Relaxed structures from a DFT study of interstitial W in Ge4Se3S (P-1)

They can include metastable forms and reference structures, such as a clean host or a free molecule. Learned potentials proposed many of the starting structures, and made any amorphous part.

A periodic cell (Ge32S8Se24W, charge +4, atomic moments summing to 1.6 μB), relaxed in r2SCAN+rVV10 with forces of up to 0.12 eV/Å left:
65
Lattice="-11.7588 0.0165 -0.0215 3.5389 -2.9523 -10.8487 -3.7098 -11.5476 0.0072" pbc="T T T"
Ge -4.91 -4.496 -10.323
Ge -11.883 -13.347 -9.613
Ge -6.057 -13.47 -9.482
Ge -3.494 -10.543 -9.541
Ge -1.038 -7.649 -9.544
Ge -9.309 -10.653 -9.416
Ge -6.882 -7.518 -9.444
Ge 1.47 -4.799 -9.38
Se -2.599 -13.819 -9.284
Se -6.022 -10.896 -9.266
Se -0.115 -10.853 -9.263
Se -3.56 -7.998 -9.319
Se -9.38 -8.074 -9.214
Se -1.069 -5.132 -9.241
Se -8.58 -13.905 -8.984
Se -6.961 -4.969 -8.949
S -3.076 -10.871 -7.164
S -3.967 -5.199 -7.213
Se -6.47 -7.964 -7.011
Se -0.664 -7.983 -7.028
Se -1.824 -2.205 -7.032
Se -7.771 -2.073 -7.031
S -8.769 -10.898 -6.932
S -9.961 -5.227 -6.916
Ge -3.041 -13.278 -6.845
Ge -6.351 -10.497 -6.763
Ge -0.706 -10.499 -6.811
Ge -3.961 -7.598 -6.808
W -5.809 -3.7 -6.848
Ge -9.899 -7.68 -6.743
Ge -1.643 -4.735 -6.747
Ge -8.792 -12.91 -5.828
Ge -7.979 -4.828 -5.819
Ge -12.665 -12.77 -4.866
Ge -5.166 -4.195 -4.33
Ge -4.386 -9.737 -4.182
Ge -10.337 -9.464 -4.191
Ge -1.999 -7.029 -4.193
Ge 0.3 -4.052 -4.231
Ge -7.758 -6.855 -4.073
Ge -3.051 -1.28 -4.113
Se -10.28 -12.1 -3.993
S -8.987 -3.591 -4.045
Se -4.356 -12.319 -3.91
S -7.902 -9.17 -3.895
Se -11.243 -6.542 -3.854
S -2.004 -9.433 -3.803
Se -5.275 -6.592 -3.832
S -2.948 -3.635 -3.842
Se -5.914 -3.584 -2.02
Se -9.529 -0.681 -1.764
Se -3.624 -0.621 -1.786
Se -10.806 -9.376 -1.66
Se -4.912 -9.382 -1.663
Se -8.346 -6.404 -1.711
Se -11.75 -3.624 -1.704
Se -2.398 -6.514 -1.648
Ge -8.409 -3.891 -1.603
Ge -7.439 -9.598 -1.476
Ge -6.072 -1.095 -1.52
Ge -13.347 -9.693 -1.445
Ge -0.235 -1.118 -1.354
Ge -10.899 -6.834 -1.34
Ge -2.485 -4.016 -1.334
Ge -4.879 -6.867 -1.208

A periodic cell (Ge32S8Se24W, charge +2, atomic moments summing to 1.6 μB), relaxed in r2SCAN+rVV10 with forces of up to 0.11 eV/Å left:
65
Lattice="-11.7588 0.0165 -0.0215 3.5389 -2.9523 -10.8487 -3.7098 -11.5476 0.0072" pbc="T T T"
Ge -1.133 -7.678 -9.577
Ge -5.953 -13.466 -9.466
Ge -11.751 -13.408 -9.539
Ge -9.382 -10.48 -9.467
Ge -7.01 -7.659 -9.454
Ge -3.44 -10.576 -9.446
Ge 1.281 -4.823 -9.418
Se -2.498 -13.792 -9.25
Se -1.29 -5.13 -9.291
Se -5.992 -10.959 -9.151
Se -0.108 -10.9 -9.161
Se -3.63 -8.042 -9.227
Ge -4.582 -4.849 -9.224
Se -9.496 -7.977 -9.125
Se -7.067 -5.161 -8.969
Se -8.38 -13.842 -8.862
S -3.006 -10.906 -7.074
S -8.937 -10.863 -6.974
Se -0.775 -7.971 -7.039
S 1.278 -5.036 -7.023
Se -1.516 -2.334 -6.993
Se -6.537 -8.111 -6.909
S -4.002 -5.295 -6.921
Se -7.645 -2.201 -6.939
Ge -2.733 -13.301 -6.75
Ge -6.613 -10.548 -6.796
Ge -0.659 -10.483 -6.659
Ge -3.963 -7.737 -6.674
Ge -1.309 -4.971 -6.686
Ge -10.085 -7.359 -6.621
Ge -9.002 -13.172 -6.518
Ge -7.709 -4.727 -6.48
Ge -5.483 -4.409 -5.201
Ge -6.242 -12.554 -5.108
Ge -8.975 -1.166 -4.218
Ge -10.25 -9.641 -4.073
Ge -4.329 -9.587 -4.104
Ge -7.926 -6.945 -4.088
W -4.536 -2.234 -4.082
Ge -2.09 -6.826 -4.01
Ge 0.403 -3.886 -4.032
Se -4.17 -12.156 -3.931
Se -5.414 -6.514 -3.855
S -8.9 -3.564 -3.871
S -7.871 -9.357 -3.786
S -1.974 -9.271 -3.773
Se -11.311 -6.42 -3.811
S -2.712 -3.727 -3.759
Se -10.231 -12.177 -3.635
Se -5.75 -3.474 -1.972
Se -3.621 -0.83 -1.878
Se -9.498 -0.625 -1.688
Se -10.792 -9.295 -1.579
Se -4.918 -9.34 -1.622
Se -8.331 -6.403 -1.618
Ge -8.313 -3.831 -1.563
Ge -7.43 -9.834 -1.473
Se -2.437 -6.487 -1.505
Se -11.693 -3.547 -1.55
Ge -13.33 -9.639 -1.441
Ge -2.495 -3.915 -1.385
Ge -4.95 -6.773 -1.285
Ge -10.842 -6.75 -1.318
Ge -0.214 -1.049 -1.322
Ge -5.932 -1.185 -0.973

A periodic cell (Ge32S8Se24W, charge +2, atomic moments summing to 1.5 μB), relaxed in r2SCAN+rVV10 with forces of up to 0.15 eV/Å left:
65
Lattice="-11.7588 0.0165 -0.0215 3.5389 -2.9523 -10.8487 -3.7098 -11.5476 0.0072" pbc="T T T"
Ge -11.794 -13.348 -9.859
Ge -1.043 -7.691 -9.595
Ge -5.929 -13.408 -9.543
Ge -3.476 -10.629 -9.498
Ge -7.011 -7.539 -9.459
Ge 1.286 -4.794 -9.545
Se -2.524 -13.788 -9.426
Ge -9.301 -10.48 -9.44
Se -0.064 -10.872 -9.261
Se -1.227 -5.162 -9.312
Ge -4.592 -4.735 -9.347
Se -5.981 -10.895 -9.195
Se -3.546 -8.089 -9.181
Se -9.483 -7.934 -9.185
Se -8.399 -13.762 -9.096
Se -7.127 -5.054 -9.104
Se -7.617 -2.115 -7.195
S -2.952 -11.025 -7.089
S -10.337 -4.981 -7.095
Ge -2.891 -13.367 -7.012
S -8.866 -10.792 -7.034
Se -0.686 -8.03 -7.05
Se -6.569 -7.904 -6.986
S -4.003 -5.109 -7.011
Se -1.607 -2.259 -7.038
Ge -12.328 -10.559 -6.783
Ge -1.526 -4.818 -6.788
Ge -6.479 -10.449 -6.693
Ge -9.982 -7.423 -6.659
Ge -8.81 -13.168 -6.559
Ge -4.081 -7.453 -6.54
Ge -7.13 -4.487 -6.54
W -9.339 -3.323 -5.67
Ge -12.648 -12.496 -4.267
Ge -10.213 -9.717 -4.156
Ge 0.096 -4.099 -4.193
Ge -4.38 -9.761 -4.142
Ge -2.095 -6.994 -4.111
Ge -7.967 -6.918 -4.117
Ge -5.488 -3.957 -4.099
Ge -3.146 -1.166 -4.15
Se -10.186 -12.259 -3.858
Se -4.343 -12.293 -3.89
Se -11.363 -6.555 -3.857
Se -5.435 -6.492 -3.876
S -1.996 -9.396 -3.793
S -7.849 -9.339 -3.802
S -3.1 -3.572 -3.782
S -8.988 -3.716 -3.543
Se -9.421 -0.757 -1.791
Se -10.785 -9.367 -1.659
Se -4.91 -9.356 -1.654
Se -11.867 -3.595 -1.736
Se -3.574 -0.689 -1.672
Se -8.365 -6.549 -1.568
Se -2.496 -6.477 -1.627
Se -5.931 -3.612 -1.569
Ge -13.283 -9.772 -1.465
Ge -7.444 -9.69 -1.421
Ge -4.984 -6.829 -1.35
Ge -2.633 -3.935 -1.394
Ge -0.167 -1.097 -1.423
Ge -10.88 -6.844 -1.31
Ge -6.064 -1.092 -1.292
Ge -8.235 -4.2 -0.583

A periodic cell (Ge32S8Se24W, charge +2), relaxed in r2SCAN+rVV10 with forces of up to 0.13 eV/Å left:
65
Lattice="-11.7588 0.0165 -0.0215 3.5389 -2.9523 -10.8487 -3.7098 -11.5476 0.0072" pbc="T T T"
Ge -1.112 -7.666 -9.571
Ge -5.923 -13.492 -9.477
Ge -11.702 -13.39 -9.535
Ge -3.436 -10.573 -9.454
Ge -9.377 -10.484 -9.49
Ge -7.001 -7.662 -9.464
Ge 1.33 -4.819 -9.419
Se -1.236 -5.124 -9.262
Se -2.446 -13.791 -9.247
Se -5.985 -10.963 -9.179
Se -0.102 -10.885 -9.164
Se -3.615 -8.034 -9.232
Ge -4.574 -4.83 -9.207
Se -9.489 -7.985 -9.142
Se -7.076 -5.154 -8.994
Se -8.334 -13.847 -8.791
S -2.992 -10.894 -7.081
S -8.94 -10.856 -6.989
Se -0.75 -7.965 -7.032
S -10.358 -5.043 -7.026
Se -1.449 -2.318 -7.018
Se -6.526 -8.113 -6.917
S -3.971 -5.307 -6.911
Se -7.605 -2.181 -6.928
Ge -2.682 -13.282 -6.753
Ge -6.622 -10.554 -6.829
Ge -0.645 -10.475 -6.658
Ge -3.951 -7.758 -6.686
Ge -1.275 -4.911 -6.673
Ge -10.043 -7.415 -6.625
Ge -7.71 -4.68 -6.543
Ge -8.926 -13.152 -6.415
Ge -5.462 -4.42 -5.203
Ge -6.271 -12.537 -5.139
Ge -8.982 -1.175 -4.207
Ge -10.25 -9.681 -4.113
Ge -4.346 -9.581 -4.11
Ge -7.926 -6.952 -4.117
Ge 0.349 -3.906 -4.067
W -4.457 -2.159 -4.061
Se -4.18 -12.142 -3.963
Ge -2.104 -6.855 -3.993
S -8.956 -3.571 -3.87
S -7.873 -9.361 -3.799
S -1.986 -9.276 -3.775
Se -5.418 -6.531 -3.837
Se -11.339 -6.422 -3.808
S -2.805 -3.74 -3.747
Se -10.235 -12.2 -3.561
Se -5.767 -3.445 -1.933
Se -3.682 -0.8 -1.853
Se -8.35 -6.402 -1.65
Se -9.538 -0.635 -1.689
Se -4.926 -9.356 -1.622
Se -10.799 -9.308 -1.607
Ge -8.329 -3.831 -1.567
Se -11.812 -3.532 -1.593
Ge -7.447 -9.807 -1.477
Se -2.472 -6.517 -1.488
Ge -13.327 -9.658 -1.437
Ge -0.282 -1.036 -1.369
Ge -10.855 -6.771 -1.324
Ge -4.989 -6.812 -1.262
Ge -2.619 -3.979 -1.332
Ge -6.004 -1.149 -0.931

A periodic cell (Ge32S8Se24W, charge +2, atomic moments summing to 3.1 μB), relaxed in r2SCAN+rVV10 with forces of up to 0.19 eV/Å left:
65
Lattice="-11.7588 0.0165 -0.0215 3.5389 -2.9523 -10.8487 -3.7098 -11.5476 0.0072" pbc="T T T"
Ge -11.781 -13.381 -9.595
Ge -5.942 -13.418 -9.509
Ge -1.079 -7.698 -9.525
Ge -6.975 -7.647 -9.499
Ge -3.446 -10.581 -9.421
Ge -9.367 -10.507 -9.436
Ge 1.345 -4.812 -9.41
Ge -4.548 -4.772 -9.312
Se -2.513 -13.801 -9.241
Se -0.119 -10.879 -9.18
Se -3.589 -8.047 -9.212
Se -1.187 -5.154 -9.213
Se -5.988 -10.933 -9.144
Se -9.467 -7.989 -9.145
Se -7.051 -5.103 -9.114
Se -8.377 -13.807 -8.913
S -8.927 -10.856 -6.974
S -3.001 -10.923 -7.048
Se -0.7 -7.965 -7.008
Se -6.53 -7.944 -6.981
S -10.176 -5.069 -7.024
Se -1.592 -2.312 -7.003
Se -7.689 -2.167 -6.996
S -3.976 -5.247 -6.943
Ge -2.786 -13.326 -6.732
Ge -6.559 -10.46 -6.72
Ge -0.63 -10.502 -6.673
Ge -3.983 -7.714 -6.683
Ge -1.427 -4.882 -6.653
Ge -7.681 -4.697 -6.68
Ge -9.982 -7.475 -6.633
Ge -9.013 -13.178 -6.535
Ge -5.47 -4.479 -5.15
Ge -6.317 -12.572 -5.015
Ge -4.299 -9.695 -4.127
Ge -10.278 -9.633 -4.08
Ge -7.961 -6.913 -4.116
Ge -9.093 -1.128 -4.119
Ge -2.066 -6.89 -4.025
Ge 0.411 -3.914 -4.043
W -4.664 -2.266 -4.025
Se -5.436 -6.578 -3.878
S -8.915 -3.527 -3.851
Se -4.198 -12.234 -3.808
S -7.894 -9.323 -3.829
S -1.946 -9.329 -3.763
Se -11.306 -6.448 -3.796
S -2.791 -3.76 -3.773
Se -10.317 -12.169 -3.613
Se -5.78 -3.482 -1.908
Se -3.632 -0.808 -1.914
Se -10.787 -9.287 -1.578
Se -4.925 -9.339 -1.648
Se -8.321 -6.405 -1.628
Se -11.74 -3.577 -1.562
Se -9.477 -0.642 -1.594
Ge -7.445 -9.797 -1.511
Se -2.435 -6.513 -1.527
Ge -8.354 -3.843 -1.542
Ge -13.321 -9.64 -1.418
Ge -2.534 -3.947 -1.392
Ge -4.952 -6.793 -1.276
Ge -10.832 -6.75 -1.297
Ge -0.199 -1.08 -1.23
Ge -5.952 -1.137 -1.027

A periodic cell (Ge32S8Se24W), relaxed in r2SCAN+rVV10 with forces of up to 0.15 eV/Å left:
65
Lattice="-11.7588 0.0165 -0.0215 3.5389 -2.9523 -10.8487 -3.7098 -11.5476 0.0072" pbc="T T T"
Ge -4.864 -4.524 -10.339
Ge -6.06 -13.463 -9.491
Ge -11.843 -13.292 -9.523
Ge -3.487 -10.543 -9.547
Ge -1.016 -7.633 -9.529
Ge -6.884 -7.48 -9.433
Se -2.574 -13.781 -9.272
Se -6.032 -10.872 -9.271
Se -0.109 -10.772 -9.261
Ge -9.288 -10.619 -9.343
Se -3.536 -8.017 -9.281
Ge 1.527 -4.779 -9.334
Se -9.368 -8.046 -9.182
Se -1.037 -5.107 -9.223
Se -8.555 -13.912 -9.037
Se -6.924 -4.949 -8.948
S -3.941 -5.177 -7.381
S -3.04 -10.886 -7.169
Se -6.466 -7.95 -6.984
Se -0.665 -7.922 -7.019
S -9.877 -5.102 -6.963
Se -1.846 -2.185 -7.032
Se -7.757 -1.952 -7.026
S -8.759 -10.914 -6.879
Ge -3.045 -13.289 -6.838
Ge -6.333 -10.5 -6.752
Ge -0.656 -10.467 -6.791
Ge -3.928 -7.502 -6.757
W -5.767 -3.633 -6.796
Ge -9.902 -7.503 -6.69
Ge -1.666 -4.73 -6.747
Ge -8.841 -13.011 -5.815
Ge -7.715 -4.844 -5.754
Ge -12.726 -12.81 -4.929
Ge -5.088 -4.197 -4.47
Ge -7.819 -7.037 -4.393
Ge -9.988 -9.685 -4.202
Ge 0.293 -4.003 -4.244
Ge -4.393 -9.683 -4.126
Ge -2.054 -6.954 -4.13
S -8.995 -3.546 -4.065
Ge -6.864 -12.622 -3.989
Se -4.386 -12.257 -3.882
Se -10.324 -12.204 -3.931
Se -5.323 -6.624 -3.857
Se -11.29 -6.485 -3.88
S -7.619 -9.912 -3.817
S -1.99 -9.366 -3.794
S -2.92 -3.611 -3.801
Se -5.923 -3.667 -2.037
Se -8.342 -6.416 -1.834
Se -9.5 -0.644 -1.755
Se -10.71 -9.367 -1.708
Ge -8.422 -3.92 -1.66
Se -11.772 -3.582 -1.694
Se -4.853 -9.415 -1.604
Se -2.445 -6.516 -1.613
Ge -7.386 -9.834 -1.467
Ge -13.256 -9.665 -1.455
Se -3.526 -0.884 -1.531
Ge -10.805 -6.832 -1.387
Ge -2.525 -3.978 -1.386
Ge -6.025 -1.228 -1.419
Ge -0.211 -1.065 -1.354
Ge -4.96 -6.876 -1.305

A periodic cell (Ge32S8Se24W, charge -1, atomic moments summing to 0.8 μB), relaxed in r2SCAN+rVV10 with forces of up to 0.10 eV/Å left:
65
Lattice="-11.7588 0.0165 -0.0215 3.5389 -2.9523 -10.8487 -3.7098 -11.5476 0.0072" pbc="T T T"
Ge -6.137 -13.182 -10.104
Ge 1.018 -4.438 -9.994
Ge -7.009 -7.665 -9.556
Ge -9.452 -10.523 -9.476
Ge -3.54 -10.443 -9.513
Ge -1.102 -7.51 -9.534
Ge -11.825 -13.415 -9.441
Ge -4.551 -4.789 -9.391
Se -6.09 -10.781 -9.299
Se -3.612 -7.888 -9.295
Se -8.475 -13.786 -9.221
Se -9.5 -8.005 -9.201
Se -1.31 -4.999 -9.16
Se -7.099 -5.164 -9.13
Se -2.568 -13.645 -8.998
Se -0.15 -10.9 -9.003
S -8.831 -10.992 -7.103
S -3.706 -10.527 -7.059
Se -6.468 -8.058 -7
Se -0.674 -7.931 -6.997
S -4.122 -5.074 -7.013
Se -7.608 -2.29 -6.962
S -9.904 -5.168 -6.931
Se -1.651 -2.199 -6.877
Ge -3.973 -7.543 -6.756
Ge -5.101 -1.847 -6.752
Ge -6.132 -10.591 -6.746
Ge -9.935 -7.556 -6.693
Ge -7.517 -4.818 -6.611
Ge -1.751 -4.717 -6.619
Ge -12.187 -10.472 -6.55
Ge 0.943 -2.05 -6.383
W -2.463 -11.205 -5.296
Ge -10.031 -10.068 -5.251
Ge -10.965 -4.217 -4.896
Ge -2.899 -1.435 -4.762
Ge -1.829 -7.127 -4.246
Ge -7.769 -7.129 -4.107
Ge -5.409 -3.945 -4.128
Ge -8.958 -1.169 -3.967
Se -10.226 -12.335 -3.911
Ge -4.994 -9.627 -3.946
Se -11.147 -6.825 -3.864
S -3.012 -3.719 -3.868
S -8.831 -3.54 -3.915
Se -5.32 -6.472 -3.768
Se -4.402 -12.09 -3.713
S -1.841 -9.561 -3.668
S -7.509 -9.484 -3.627
Se -11.799 -3.571 -1.757
Se -8.33 -6.473 -1.652
Se -2.38 -6.528 -1.669
Se -5.958 -3.551 -1.614
Se -10.666 -9.43 -1.545
Ge -8.504 -3.956 -1.484
Ge -2.471 -3.97 -1.474
Se -9.412 -0.779 -1.494
Se -3.525 -0.682 -1.513
Se -4.787 -9.305 -1.397
Ge -10.846 -6.876 -1.359
Ge -6.035 -1.019 -1.358
Ge -13.168 -9.774 -1.272
Ge -4.865 -6.757 -1.26
Ge -7.307 -9.688 -1.239
Ge -0.145 -1.191 -1.187

A periodic cell (Ge32S8Se24W, charge +4, atomic moments summing to 1.7 μB), relaxed in r2SCAN+rVV10:
65
Lattice="-11.7588 0.0165 -0.0215 3.5389 -2.9523 -10.8487 -3.7098 -11.5476 0.0072" pbc="T T T"
Ge -11.825 -13.333 -9.623
Ge -9.423 -10.486 -9.55
Ge -5.972 -13.429 -9.506
Ge -6.95 -7.734 -9.494
Ge -1.035 -7.618 -9.496
Ge -3.411 -10.556 -9.415
Ge 1.396 -4.774 -9.365
Ge -4.553 -4.769 -9.305
Se -2.54 -13.778 -9.2
Se -0.162 -10.843 -9.198
Se -9.447 -7.988 -9.163
Se -3.553 -8.009 -9.211
Se -5.987 -10.935 -9.144
Se -7.017 -5.19 -9.099
Se -1.127 -5.094 -9.093
Se -8.412 -13.805 -8.868
S -9.002 -10.859 -7.025
S -3.013 -10.868 -7.042
Se -0.649 -7.919 -6.984
S -9.871 -5.081 -6.971
Se -1.607 -2.28 -6.992
Se -7.713 -2.15 -7.009
Se -6.497 -8.127 -6.927
S -4.002 -5.322 -6.911
Ge -6.683 -10.548 -6.822
Ge -2.793 -13.271 -6.679
Ge -0.636 -10.452 -6.658
Ge -3.912 -7.86 -6.678
Ge -7.553 -4.654 -6.702
Ge -9.885 -7.523 -6.638
Ge -9.082 -13.147 -6.54
Ge -1.59 -4.842 -6.503
Ge -6.342 -12.509 -5.137
Ge -5.238 -4.509 -5.026
Ge -4.292 -9.637 -4.128
Ge -7.983 -6.88 -4.089
Ge -11.327 -3.932 -4.087
W -4.665 -2.163 -4.073
Ge -9.089 -1.15 -4.11
Ge -10.322 -9.584 -4.024
Ge -1.996 -6.949 -4.037
Se -4.252 -12.194 -3.949
Se -5.426 -6.602 -3.867
S -2.891 -3.799 -3.882
S -1.93 -9.358 -3.758
S -7.937 -9.288 -3.813
Se -11.245 -6.479 -3.788
S -8.929 -3.543 -3.828
Se -10.334 -12.142 -3.595
Se -5.792 -3.474 -1.966
Se -3.65 -0.812 -1.984
Se -4.936 -9.35 -1.651
Se -8.313 -6.398 -1.605
Se -11.803 -3.565 -1.608
Se -9.567 -0.66 -1.606
Ge -7.463 -9.797 -1.522
Se -10.801 -9.304 -1.517
Se -2.419 -6.527 -1.54
Ge -2.581 -3.98 -1.451
Ge -8.344 -3.831 -1.522
Ge -13.345 -9.665 -1.398
Ge -10.83 -6.753 -1.281
Ge -0.314 -1.078 -1.335
Ge -4.918 -6.818 -1.22
Ge -5.939 -1.159 -1.032

A periodic cell (Ge32S8Se24W, charge +3, atomic moments summing to 2.4 μB), relaxed in r2SCAN+rVV10 with forces of up to 0.24 eV/Å left:
65
Lattice="-11.7588 0.0165 -0.0215 3.5389 -2.9523 -10.8487 -3.7098 -11.5476 0.0072" pbc="T T T"
Ge -11.803 -13.354 -9.611
Ge -5.962 -13.452 -9.516
Ge -9.41 -10.487 -9.508
Ge -6.965 -7.702 -9.467
Ge -1.068 -7.655 -9.516
Ge -3.425 -10.581 -9.434
Ge 1.361 -4.8 -9.391
Ge -4.534 -4.812 -9.303
Se -2.524 -13.787 -9.219
Se -5.993 -10.949 -9.155
Se -0.15 -10.861 -9.179
Se -3.581 -8.041 -9.228
Se -1.173 -5.12 -9.161
Se -9.463 -7.987 -9.139
Se -7.021 -5.17 -9.081
Se -8.394 -13.848 -8.899
S -3.022 -10.889 -7.056
S -8.955 -10.867 -7.009
Se -0.692 -7.931 -6.997
S -10.066 -5.08 -7.008
Se -1.6 -2.287 -6.993
Se -7.686 -2.176 -7.002
Se -6.493 -8.103 -6.922
S -3.992 -5.287 -6.924
Ge -6.63 -10.542 -6.809
Ge -2.79 -13.295 -6.715
Ge -0.655 -10.468 -6.658
Ge -3.914 -7.79 -6.694
Ge -7.651 -4.693 -6.664
Ge -9.029 -13.177 -6.55
Ge -9.952 -7.49 -6.617
Ge -1.538 -4.874 -6.587
Ge -6.294 -12.512 -5.096
Ge -5.423 -4.466 -5.058
Ge -9.057 -1.136 -4.158
Ge -4.311 -9.624 -4.113
Ge -7.951 -6.91 -4.09
Ge -11.334 -3.911 -4.079
W -4.614 -2.164 -4.051
Ge -10.292 -9.604 -4.038
Ge -2.044 -6.895 -4.024
Se -4.207 -12.188 -3.923
S -8.904 -3.532 -3.862
S -7.906 -9.317 -3.798
S -1.951 -9.317 -3.761
Se -5.423 -6.58 -3.824
Se -11.285 -6.46 -3.799
S -2.805 -3.74 -3.808
Se -10.311 -12.142 -3.601
Se -5.774 -3.47 -1.963
Se -3.634 -0.835 -1.908
Se -4.924 -9.36 -1.625
Se -8.324 -6.393 -1.616
Ge -8.348 -3.826 -1.553
Se -11.75 -3.563 -1.584
Se -9.534 -0.648 -1.637
Ge -7.449 -9.817 -1.5
Se -10.801 -9.283 -1.541
Se -2.424 -6.51 -1.524
Ge -13.34 -9.652 -1.415
Ge -2.541 -3.948 -1.412
Ge -10.84 -6.73 -1.297
Ge -0.262 -1.071 -1.317
Ge -4.935 -6.811 -1.23
Ge -5.956 -1.159 -1.02

A periodic cell (Ge72S18Se54W, charge -2), relaxed in r2SCAN+rVV10 with forces of up to 0.11 eV/Å left:
145
Lattice="7.2487 8.5952 -10.8559 7.1351 8.7137 10.8612 10.3895 -8.62 10.8881" pbc="T T T"
S 5.474 6.43 -7.043
Se 7.832 9.306 -6.997
Ge 7.851 6.769 -6.669
Ge 7.545 4.65 -4.092
Ge 13.415 4.645 -4.059
Ge 10.031 7.608 -4.093
Ge 12.245 10.525 -3.978
Se 9.006 10.739 -3.904
Se 10.067 5.035 -3.844
S 12.39 7.963 -3.756
S 11.743 13.422 -3.748
Se 10.566 2.171 -1.673
Se 4.674 2.218 -1.618
Se 13.002 5.018 -1.586
Se 7.1 5.091 -1.594
Se 9.454 7.973 -1.598
Ge 13.916 1.627 -1.512
Se 11.951 10.738 -1.477
Ge 8.051 1.829 -1.434
Ge 2.141 1.892 -1.422
Ge 6.949 7.631 -1.381
Ge 12.799 7.605 -1.427
Ge 9.417 10.543 -1.364
Ge 11.834 13.358 -1.449
Ge 4.593 4.747 -1.327
Ge 10.484 4.687 -1.345
Ge 6.055 1.08 1.334
Ge 11.852 1.084 1.321
Ge 17.799 1.072 1.402
Ge 8.528 3.926 1.407
Ge 10.905 6.844 1.369
Ge 16.728 6.774 1.413
Ge 15.638 12.597 1.407
Se 11.665 3.632 1.535
Ge 14.233 3.914 1.492
Ge 13.296 9.717 1.485
Se 3.538 0.632 1.606
Se 9.363 0.719 1.593
Se 5.948 3.621 1.596
Se 8.4 6.487 1.638
Se 14.215 6.485 1.647
Se 15.277 0.744 1.656
Se 16.671 9.313 1.712
Se 10.777 9.381 1.7
Se 13.126 12.263 1.684
Se 15.569 15.12 1.713
Se 17.827 3.587 1.84
S 8.892 3.601 3.744
S 4.22 -2.284 3.813
S 10.005 -2.099 3.794
Se 6.38 0.831 3.84
S 3.271 3.335 3.838
S 14.251 3.654 3.812
Se 5.642 6.292 3.846
S 13.727 9.348 3.846
S 7.88 9.353 3.825
Se 12.237 0.719 3.85
Se 17.08 6.415 3.938
Se 11.323 6.463 3.861
Se 16.054 12.241 3.899
Ge 6.639 -1.96 4.058
Ge 12.364 -1.784 4.143
Ge 3.151 0.892 4.112
Ge 8.889 1.218 4.105
Ge 14.713 1.334 4.141
Ge 5.743 3.596 4.123
Ge 11.422 3.9 4.073
Ge 8.109 6.928 4.137
Ge 13.815 6.904 4.142
Ge 16.103 9.7 4.191
Ge 10.241 9.759 4.178
Ge 12.661 12.723 4.155
Ge 17.211 3.813 4.314
Ge 19.446 7.011 4.505
Ge 19.379 4.335 5.601
W 20.213 6.347 6.738
Ge 15.854 7.505 6.658
Ge 9.893 7.587 6.749
Ge 18.27 10.503 6.695
Ge 12.023 -3.909 6.843
Ge 8.635 -0.951 6.784
Ge 14.497 -0.968 6.833
Ge 10.944 1.843 6.8
Ge 16.87 1.76 6.815
Ge 13.472 4.783 6.769
Ge 7.438 4.875 6.835
Ge 12.341 10.568 6.76
Se 7.556 2.3 7.03
S 15.879 5.093 7.031
Se 12.403 8.031 7.047
S 20.638 10.907 7.025
Se 8.696 -3.517 7.07
Se 14.551 -3.518 7.069
S 16.884 -0.66 7.137
S 11.032 -0.591 7.133
Se 13.488 2.225 7.055
S 9.969 5.194 7.094
S 14.721 10.942 7.074
Se 18.293 7.981 7.326
Se 21.171 7.8 8.946
Se 18.992 5.171 8.957
Se 9.192 -6.459 9.236
Se 12.99 5.131 9.241
Se 15.328 8.024 9.152
Se 9.409 8.088 9.224
Se 11.595 -3.492 9.345
Se 8.096 -0.624 9.254
Se 13.978 -0.625 9.331
Se 10.519 2.293 9.279
Se 16.452 2.265 9.303
Se 7.169 5.134 9.345
Ge 16.467 4.836 9.362
Ge 10.406 4.861 9.419
Ge 11.435 -0.939 9.5
Ge 7.997 1.927 9.507
Ge 6.882 7.665 9.483
Ge 12.849 7.666 9.53
Ge 9.066 -3.915 9.567
Ge 13.928 1.939 9.562
Ge 18.872 7.501 9.939
Ge 14.261 4.072 12.247
Ge 16.687 6.915 12.25
Ge 15.332 -1.745 12.33
Ge 20.124 3.979 12.258
Ge 10.855 6.797 12.319
Ge 22.617 6.914 12.337
Ge 13.078 -4.685 12.409
Ge 11.945 1.048 12.387
Ge 17.75 1.119 12.369
Se 14.143 6.636 12.37
Se 11.754 3.589 12.496
Se 20.078 6.532 12.517
Se 17.599 3.668 12.553
Se 15.254 0.737 12.74
Se 12.893 -2.188 12.931
S 12.333 0.754 14.796
Se 20.531 3.683 14.767
Se 14.521 4.143 14.77
Ge 11.35 4.023 14.992
Ge 17.055 4.231 15.042
Ge 14.699 1.237 15.228
Ge 14.793 -0.996 16.495
Ge 16.894 1.951 17.618
Se 16.965 -0.585 17.845
S 19.265 2.38 17.966
